Simulation summary

BiGaO3 (space group R-3c) was studied in HSE06, where its calculated Eg^dir equals 3.533 eV.
Cd2SSe (space group P3m1) was studied in PW91, where its V/N equals 27 Å³ per atom.